Within DFT-PBE, the (100) Ti2LaKO6 surface in I-42m (thickness t = 5.5 Å) is found to have an ionization potential of 5.0 eV.